Q: What does ωB97X-D3(BJ) give for the transition state of the gas-phase reaction Hf(CH3O)(MeCp)2(CH3) + HOSiH2OSiH2OH → Hf(OSiH2OSiH2OH)(MeCp)2(CH3) + CH3OH (singlet path; path: proton relay through the neighboring OH; second reactant: a molecular model of a pair of neighbouring silanols; surface modeled: silica)?
A: The magnitude of the imaginary wavenumber is 499 cm⁻¹ and the Hirshfeld charge of the first reactant fragment is 0.14 e.

Q: What does r²SCAN+rVV10 give for a Cl atom (bonded to Al; one of 3 alike) of intact adsorbed AlCl3 on β-Si3N4(0001) carrying 6.0 F nm⁻² and 6.0 NH nm⁻² (adsorbate coverage of 0.67 per nm²)?
A: The r(Cl-Al) is 2.10 Å and the height above the topmost non-hydrogen atom of the adsorbate-free surface is 2.1 Å.

Task: estimate the PBEsol on r²SCAN geometries result for Mo diffusing by the vacancy mechanism in Al3Ru2 (I4/mmm, no. 139) (substituting for Al, as a complex with a vacant Al site) (remark: the same calculation in r2SCAN missed its lab check).
Answer: activation energy for diffusion with a frozen-in vacancy concentration 0.81 eV

Q: What does r²SCAN+rVV10 give for the band of the O-H stretch of hydrogen-bonded OH bonded to Hf and Si (one mode per cell) at the reacting site before the step O-H* + O-HfI3* → (O)2HfI2* + HI (earlier: HfI4 binds at O-H and loses I as HI) on amorphous SiO2 surface with 4.1 OH groups per nm² (cell area 1.5 nm²) (remark: such values missed their lab check in r2SCAN+rVV10; one small patch, and a learned potential made the glass)?
A: The ω_harm is 3431 cm⁻¹ and the harmonic frequency with H replaced by D is 2498 cm⁻¹.

Q: What does RPBE on r²SCAN geometries give for Ir diffusing by the vacancy mechanism in Al3Nb (I4/mmm, no. 139) (substituting for Al, as a complex with a vacant Al site) (remark: not checked against measurements)?
A: The solute–vacancy binding enthalpy at 0 K (positive when the pair is bound) is -0.21 eV.

Task: estimate the r²SCAN ΔSCF on r²SCAN+rVV10 geometries result for a surface Co atom (bonded to 7 Si, and to Zr of the adsorbate; 0.6 Å below the adsorbate-free surface's top heavy atom; one of 3 alike) beside intact adsorbed ZrCp(NMe2)3 on bare CoSi2(111), ending in a Si-Co-Si trilayer (coverage 0.91 per nm²) (remark: its lab check passed, but had no case like this; partly dissociated, with a bond stretched by over 18%).
Answer: Co 2p3/2 binding energy shift relative to the substrate peak -0.17 eV, initial-state component of the Co 2p3/2 binding energy shift with respect to the substrate line -0.08 eV and ΔBE_final(Co 2p3/2) vs. substrate peak -0.09 eV

Task: estimate the HSE06 ΔSCF on r²SCAN+rVV10 geometries result for an O atom (in CH3O3S; bonded to S, and to Ti of the surface; one of 2 alike) of the adsorbed product of the step OH* + MeSO3H → O3SMe* + H2O on hydroxylated anatase TiO2 (001) facet with 4.7 singly coordinated OH groups per nm² (adsorbate coverage of 0.78 per nm²) (remark: not checked against measurements; the real surface's full reconstruction is left out; the product may have lower forms).
Answer: O 1s binding energy shift relative to O bonded to S in gas-phase methanesulfonic acid -0.53 eV

Task: estimate the RPBE//rev-vdW-DF2 result for the step HCOOH* + F* → HCOO* + HF* on Ru(0001) with a preadsorbed F coverage of 11.8 nm⁻² (surface cell area 1.02 nm²) (remark: an adsorbed state may be short-lived; only an estimate, as no saddle converged).
Answer: activation energy of the reverse reaction from the separately adsorbed products 0.99 eV

Q: What does r²SCAN give for the polar Pca2₁ phase of ZrO2 with 6.25 cat.% Ca and compensating vacancies on 3.12% of O sites (biaxially strained (+2%) (001) film, one Zr30Ca2O62 special quasi-random supercell, monodomain state, direction 1 the long axis and direction 3 the polar axis, with P measured from fluorite) (remark: not checked against measurements; the polar phase is strongly distorted)?
A: The C44 is 57 GPa, the C55 is 42 GPa and the C66 is 62 GPa.

Task: estimate the r²SCAN result for an extra Pt atom in amorphous Ru50Zr50 (relaxed from the largest voids, mean over sites) (remark: not checked against measurements; a learned potential made the glass).
Answer: E_sol (ref. bulk Pt) -1.46 eV and solution energy at the transition state of the lowest-barrier hop (bulk Pt reference) -0.20 eV

Q: What does rev-vdW-DF2 give for the Nb_Ni defect at a site 4.0 Å under the (111) surface of ferromagnetically ordered Ni?
A: The height of Nb relative to the top atomic plane of the clean surface is -3.95 Å, the off-site displacement of Nb is 0.06 Å, the d_min(Nb–Ni) is 2.49 Å, the Bader effective charge of Nb is 1.18 e, the change in the slab's total magnetization is -4.5 μ_B and the Δr_max (host atoms) is 0.12 Å.

Task: estimate the r²SCAN result for cleavage on the (10-11) plane of Ti (P63/mmc) (cut between atomic planes 1.86 Å apart) (remark: in r2SCAN the structure is unstable, or nearly so, even before it's strained; r2SCAN probably overstates the clean faces' magnetism).
Answer: rigid decohesion energy at an opening of 0.15 Å 0.080 J/m^2, rigid decohesion energy at an opening of 0.3 Å 0.276 J/m^2, rigid decohesion energy at an opening of 0.45 Å 0.505 J/m^2, rigid decohesion energy at an opening of 0.6 Å 0.734 J/m^2, rigid decohesion energy at an opening of 0.8 Å 1.082 J/m^2 and rigid decohesion energy at an opening of 1.05 Å 1.553 J/m^2

Task: estimate the rev-vdW-DF2 result for adsorbed Al(C2H5) on Al-terminated Ni2Al3(10-11) (remark: this method missed its lab check).
Answer: formation energy with Al(s), CH4(g) and H2(g) as reference states 0.69 eV

Task: estimate the ωB97X-V result for the product-side complex on the gas-phase ligand-exchange pathway from MoF5 + AlH(CH3)2 to MoHF4 + Al(CH3)2F (spin multiplicity 2).
Answer: F–Al distance for the extra bond between the two reactants 1.87 Å, MBO(F–Al) for the additional bond between reactants 1 and 2 0.49, Hirshfeld charge of the first reactant fragment -0.06 e and net spin population on the first reactant fragment 0.98

Q: What does DD-RSH-CAM give for the point defect Sb_Cd in CdMg3Te4 (P-43m, no. 215) (ordered phase of the alloy) (remark: spin-orbit coupling matters here, and is left out; a charge may not be stable)?
A: The (+2/+3) defect level above the top of the valence band is 0.02 eV, the (+2/+3) defect level below the bottom of the conduction band is 3.34 eV, the (-2/-1) defect level above the top of the valence band is 3.28 eV and the (-2/-1) defect level below the bottom of the conduction band is 0.08 eV.

Q: What does DD-r²SCAN + one-dimensional multiphonon theory with HSE06 coupling give for Mg on Zn's site next to N on O's site in InGaZnO4 (P2/m) (with its cations ordered, on the O site with 2 Ga + 2 Zn neighbours at a mean 1.99 Å, net spin 1 μB at charge +2 and 0 μB at charge +1, in a metastable form at charge +1) (remark: one charge is never the lowest (negative U); the pair isn't bound at some charges; such values missed their lab check badly, and real capture can be far faster)?
A: The hole trapping cross-section at 300 K, direct multiphonon mechanism, trap charge +1 before capture is 4.3e-20 cm².

Q: What does r²SCAN + T-matrix give for the point defect W_Si in 4H-SiC (4H polytype, quasi-cubic silicon site, q = +1, 1 unpaired spin) (remark: not checked against measurements; the defect's scattering is probably a little low; a charged defect's resonance can depend on the cell's size; leaves out scattering by the defect's spin or reorientation; rough, as its electronic state depends on the k-points)?
A: The f_res,min from the phonon scattering phase shifts, sharp or broad resonance is 3.1 THz.

Task: estimate the r²SCAN result for the Pt_Ni–O_Ni pair (with O off-center) in NiSi (Pnma, no. 62) (MnP type, 96-site supercell, r = 2.98 Å (lattice-site distance 3.85 Å), 2 common host neighbours, O has 3 Si nearest neighbours).
Answer: change in relaxation volume upon pair formation -0.2 Å³, max. displacement of a matrix atom 0.27 Å, net Bader charge of platinum -1.60 e, shortest platinum-silicon distance 2.36 Å, off-center displacement of Pt 0.05 Å and net Bader charge of oxygen -1.73 e

Task: estimate the transition-state theory on HSE06//r²SCAN+rVV10 with r²SCAN+rVV10's prefactor result for a single Ge adatom on one-layer MoTe2 (remark: the same calculation in r2SCAN+rVV10 missed its lab check on barriers; functionals disagree on its spin; only a scale, as the barrier is under 3 kT).
Answer: jump rate per path along the easiest diffusion direction at 250 °C 2.9e+10 s⁻¹ and jump rate per path along the easiest diffusion direction at 400 °C 4.9e+10 s⁻¹

Task: estimate the HSE06 ΔSCF on r²SCAN geometries result for an O atom (neighbours In at 2.02 Å (which has 4 O), In at 2.12 Å (5 O), In at 2.13 Å (6 O); 3.0 Å from the defect) at an O vacancy holding one H (charge +1; as H on metal; the missing O was bonded to 3 In and 1 Ga; nearest metals In at 2.0 Å, In at 2.4 Å, Ga at 2.5 Å, In at 2.6 Å and In at 2.8 Å) in amorphous In-Ga-O with In:Ga = 3:1 (remark: not checked against measurements; a learned potential made the glass; includes a lasting rearrangement of the glass; without the cell's charged background, about 0.2 eV higher per unit of positive charge).
Answer: oxygen 1s core-level binding energy minus its mean value in the film without defects -0.38 eV

Task: estimate the r²SCAN result for Si self-diffusion along the Σ3 (111)[1-10] symmetric tilt grain boundary in diamond-cubic Si (charge 0) (remark: not checked against measurements; a filled level lies in the conduction band, so the defect's own charge may not be the cell's).
Answer: migration energy of the Si self-interstitial atom (SIA) in the [1-10] direction 0.31 eV and migration energy of the Si self-interstitial atom (SIA) in the [11-2] direction 0.31 eV

Q: What does DD-RSH-CAM give for interstitial Mg in stibnite Sb2S3 (Pnma)?
A: The shortest Mg–S separation, defect charge +2 is 2.35 Å and the shortest Mg–S separation, defect charge 0 is 2.35 Å.

Q: What does PBEsol give for Bi/K co-doped perovskite SrZrO3 (1 Bi_Sr + 1 K_Sr per 8 f.u.) (most stable configuration found, fully relaxed, P1 symmetry, pseudocubic a ≤ b ≤ c, clamped single-domain values at 0 K) (remark: the same calculation in r2SCAN+rVV10 missed its lab check; functionals give different space groups; the cell is polar, so this may be a frozen ferroelectric's response)?
A: The Tr(ε_static)/3 is 52.7, the static dielectric constant ε_0 in the a direction is 50.3, the static ε_r along b is 61.9 and the c-axis static dielectric constant is 45.9.

Q: What does HSE06 give for N_O–N_O in HfO2 (Pca21, no. 29) (charge +1, spin 1/2, on the O site with 3 Hf at a mean 2.10 Å and the O site with 3 Hf at a mean 2.10 Å, about C1 symmetry, nucleus: Hf with 6 O at 2.04 to 2.25 Å and 1 N at 2.35 Å, 3.2 Å from the atom with the most spin) (remark: the electron may be partly the host's own)?
A: The Voronoi spin population of the atom is 0.036 electrons, the N_s↑ − N_s↓ in the atom's PAW sphere is 0.002 electrons, the p contribution to the site's PAW-sphere spin magnetisation is 0.003 electrons and the d-projected spin magnetization within the atom's PAW sphere is 0.026 electrons.

Task: estimate the HSE06 result for the point defect Bi_Y in cubic Y2O3 (Ia-3, no. 206) (yttrium site having 6 oxygen neighbours, mean distance 2.28 Å, excess of spin-up over spin-down worth 1 μB at charge +1 and 0 μB at charge 0) (remark: one charge is never the lowest (negative U); such barriers missed their lab check, and real ones can be far lower).
Answer: electron capture barrier E_b (classical, CCD, initial charge state q = +1) 1.94 eV and activation barrier for capture of an electron at charge +1, Marcus model 2.15 eV

Task: estimate the optB88-vdW//rev-vdW-DF2 result for the step CH3CH2OH* + I* → CH3CH2O* + HI* on Mo(110) with a preadsorbed I coverage of 5.3 nm⁻² (surface cell area 1.12 nm²) (remark: not checked against measurements; the layer rearranges into a higher form than its reference, and a lower one may exist).
Answer: reaction energy with each species adsorbed separately 0.77 eV

Task: estimate the r²SCAN ΔSCF result for an O atom (neighbours In at 2.08 Å (which has 5 O), In at 2.12 Å (5 O), In at 2.18 Å (5 O), In at 2.61 Å (6 O); 2.58 Å from the defect) at interstitial H (charge -1; as H on metal; nearest metals In at 1.9 Å, In at 1.9 Å, Ga at 2.3 Å, In at 3.2 Å and Ga at 3.3 Å) in amorphous In-Ga oxide (In:Ga = 2:1) (remark: not checked against measurements; a learned potential made the glass; usually not the lowest form at this charge; without the cell's charged background, about 0.2 eV higher per unit of positive charge).
Answer: oxygen 1s core-level binding energy minus its mean value in the film without defects -0.32 eV

Q: What does HSE06 ΔSCF on r²SCAN+rVV10 geometries give for a surface In atom (bonded to 3 P, and to F of the adsorbate; 0.4 Å below the adsorbate-free surface's top heavy atom; one of 2 alike) beside reacted SF6 (split into F3S (with no bond to the surface), 2 × F (on In) and F (on P)) on bare InP(110) (coverage 0.68 per nm²) (remark: its lab check passed, but had no case like this; its calibration, in a metal, may not carry over; other products may be lower)?
A: The In 3d5/2 binding energy (referenced to the vacuum level of the adsorbate-free surface, calibrated to one measured line) is 449.39 eV.

Q: What does LAK on r²SCAN geometries give for a Zn atom (bonded to 5 O; to 4 O without the defect; 2.33 Å from the defect) at an O vacancy holding one H (charge +1; as H on metal; the missing O was bonded to 1 In, 1 Ga and 1 Zn; nearest metals Ga at 1.8 Å, In at 2.1 Å, Zn at 2.3 Å, Ga at 3.1 Å and In at 3.7 Å) in amorphous In-Ga-Zn-O (In:Ga:Zn = 3:2:1) (remark: such values missed their lab check; a learned potential made the glass)?
A: The C_Q(⁶⁷Zn) is 19.7 MHz.

Task: estimate the RPBE//rev-vdW-DF2 result for PtCl2(CO)2 adsorbed on Si-terminated PtSi(011) (axes b < a < c) precovered with 15.8 Si per nm² (1.58 nm² cell) (remark: the same calculation in rev-vdW-DF2 missed its lab check on clean surfaces; the surface itself rearranges; an adsorbed state may be short-lived; the search may have missed a lower arrangement of the layer).
Answer: adsorption energy E_ads (negative = bound) -0.04 eV

Q: What does r²SCAN give for a Zn atom (bonded to 4 O; 2.45 Å from the defect) at an O vacancy holding one H (charge +1; as H on metal; the missing O was bonded to 1 Ga and 3 Zn; nearest metals Ga at 1.8 Å, Zn at 2.3 Å, Zn at 2.4 Å, Zn at 2.5 Å and Zn at 3.6 Å) in amorphous Ga-Zn-O with Ga:Zn = 1:2 (remark: such values missed their lab check; a learned potential made the glass)?
A: The C_Q(⁶⁷Zn) is 29.3 MHz and the η_Q is 0.44.

Task: estimate the ωB97X-D3(BJ) result for gaseous NbH2Cp2(OH).
Answer: electric dipole moment 2.41 D